Calculated properties

| Compound | Case | Theory | Remark | Result |
|---|---|---|---|---|
| reaction MoBr4(g) + SiHCl3(g) → Mo(SiCl3)Br3(g) + HBr(g) | - | transition-state theory with Eckart tunneling on ωB97M-V//ωB97X-D3(BJ) (ωB97X-V for some structures) | not checked against measurements | log10 of the fraction of collisions leading to reaction at 100 °C (high-pressure limit) -25.9; log10 of the fraction of collisions leading to reaction at 200 °C (high-pressure limit) -21.4; log10 of the fraction of collisions leading to reaction at 300 °C (high-pressure limit) -18.5; log10 of the fraction of collisions leading to reaction at 400 °C (high-pressure limit) -16.4 |
| gas-phase silylation Ni(CH2CHCH2)Cp + SiHCl3 → Ni(SiCl3)Cp + CH3CHCH2 | - | transition-state theory with Eckart tunneling on ωB97M-V//ωB97X-D3(BJ) | not checked against measurements; part of the path wasn't followed, so the barrier may be higher; needs a change of spin, so may be far slower | base-10 logarithm of the high-pressure-limit probability of reaction per collision on the singlet potential energy surface at 100 °C -12.9; base-10 logarithm of the high-pressure-limit probability of reaction per collision on the singlet potential energy surface at 200 °C -11.4; base-10 logarithm of the high-pressure-limit probability of reaction per collision on the singlet potential energy surface at 300 °C -10.3; base-10 logarithm of the high-pressure-limit probability of reaction per collision on the singlet potential energy surface at 400 °C -9.6 |
| gas-phase ligand exchange Al(CH3CH(CH3)O)(CH3)2 + SiCl(CH3)3 → Al(CH3CH(CH3)O)(CH3)Cl + Si(CH3)4 | - | transition-state theory with Eckart tunneling on ωB97M-V//ωB97X-D3(BJ) | not checked against measurements | log10 of the fraction of collisions leading to reaction at 100 °C (high-pressure limit) -18.9; log10 of the fraction of collisions leading to reaction at 200 °C (high-pressure limit) -16.4; log10 of the fraction of collisions leading to reaction at 300 °C (high-pressure limit) -14.8; log10 of the fraction of collisions leading to reaction at 400 °C (high-pressure limit) -13.7 |
| addition reaction MoO2Br2 + HBr → MoO(OH)Br3 in the gas phase | - | transition-state theory with Eckart tunneling on ωB97M-V//ωB97X-D3(BJ) | not checked against measurements; part of the path wasn't followed, so the barrier may be higher; may be far slower at low pressure | log10 of the fraction of collisions leading to reaction at 100 °C (high-pressure limit) -12.7; log10 of the fraction of collisions leading to reaction at 200 °C (high-pressure limit) -11.0; log10 of the fraction of collisions leading to reaction at 300 °C (high-pressure limit) -9.8; log10 of the fraction of collisions leading to reaction at 400 °C (high-pressure limit) -9.0 |
| oxygen-transfer redox reaction Pt(CH3)2(CO)2(g) + N2O(g) → PtO(CH3)2(CO)2(g) + N2(g) | - | transition-state theory with Eckart tunneling on ωB97M-V//ωB97X-D3(BJ) | this method missed its lab check on rates; a far lower saddle may exist | log10 of the fraction of collisions leading to reaction at 100 °C (high-pressure limit) -33.4; log10 of the fraction of collisions leading to reaction at 200 °C (high-pressure limit) -27.1; log10 of the fraction of collisions leading to reaction at 300 °C (high-pressure limit) -23.0; log10 of the fraction of collisions leading to reaction at 400 °C (high-pressure limit) -20.0 |
| homogeneous gas reaction AlH(CH3)2 + CF3 → AlH(CH2)(CH3) + CHF3 (abstraction route) | - | transition-state theory with Eckart tunneling on ωB97M-V//ωB97X-D3(BJ) | - | log10 of the fraction of collisions leading to reaction at 100 °C (high-pressure limit) -8.5; log10 of the fraction of collisions leading to reaction at 200 °C (high-pressure limit) -7.9; log10 of the fraction of collisions leading to reaction at 300 °C (high-pressure limit) -7.4; log10 of the fraction of collisions leading to reaction at 400 °C (high-pressure limit) -7.0 |
| metathesis reaction WHF5 + SiH4 → WH2F4 + SiH3F in the gas phase | - | transition-state theory with Eckart tunneling on ωB97M-V//ωB97X-D3(BJ) | not checked against measurements | log10 of the fraction of collisions leading to reaction at 100 °C (high-pressure limit) -8.6; log10 of the fraction of collisions leading to reaction at 200 °C (high-pressure limit) -7.7; log10 of the fraction of collisions leading to reaction at 300 °C (high-pressure limit) -7.2; log10 of the fraction of collisions leading to reaction at 400 °C (high-pressure limit) -6.7 |
| gas-phase reaction Hf(MeCp)2(CH3)2 + Si(OH)(CH3)(OSiH3)2 → Hf(OSi(CH3)(OSiH3)2)(MeCp)2(CH3) + CH4 | second reactant: a molecular model of a silanol beside a methyl; surface modeled: a low-k organosilicate | transition-state theory with Eckart tunneling on ωB97M-V//ωB97X-D3(BJ) | not checked against measurements; overstated, as the saddle lies below the reactants | log10 of the fraction of collisions leading to reaction at 100 °C (high-pressure limit) -9.1; log10 of the fraction of collisions leading to reaction at 200 °C (high-pressure limit) -9.1; log10 of the fraction of collisions leading to reaction at 300 °C (high-pressure limit) -9.1; log10 of the fraction of collisions leading to reaction at 400 °C (high-pressure limit) -9.1 |
| Sn(CH3)4 + GeH2 → Sn(GeH2CH3)(CH3)3 (insertion, gas phase) | - | transition-state theory with Eckart tunneling on ωB97M-V//ωB97X-D3(BJ) | this method missed its lab check on rates; may be far slower at low pressure | log10 of the fraction of collisions leading to reaction at 100 °C (high-pressure limit) -6.7; log10 of the fraction of collisions leading to reaction at 200 °C (high-pressure limit) -6.2; log10 of the fraction of collisions leading to reaction at 300 °C (high-pressure limit) -5.8; log10 of the fraction of collisions leading to reaction at 400 °C (high-pressure limit) -5.5 |
| gas-phase formation of MoOClI3 and HCl from MoOCl2I2 and HI by protonolysis | - | transition-state theory with Eckart tunneling on ωB97M-V//ωB97X-D3(BJ) | this method missed its lab check on rates | log10 of the fraction of collisions leading to reaction at 100 °C (high-pressure limit) -11.6; log10 of the fraction of collisions leading to reaction at 200 °C (high-pressure limit) -10.2; log10 of the fraction of collisions leading to reaction at 300 °C (high-pressure limit) -9.2; log10 of the fraction of collisions leading to reaction at 400 °C (high-pressure limit) -8.5 |
| gas-phase abstraction MoH2Cp2 + F → MoHCp2 + HF | - | transition-state theory with Eckart tunneling on ωB97M-V//ωB97X-D3(BJ) | not checked against measurements; in ωB97M-V at 300 °C it's limited by collisions, so only an upper bound; overstated, as the saddle lies below the reactants | log10 of the fraction of collisions leading to reaction at 100 °C (high-pressure limit) 0.0; log10 of the fraction of collisions leading to reaction at 200 °C (high-pressure limit) 0.0; log10 of the fraction of collisions leading to reaction at 300 °C (high-pressure limit) 0.0; log10 of the fraction of collisions leading to reaction at 400 °C (high-pressure limit) 0.0 |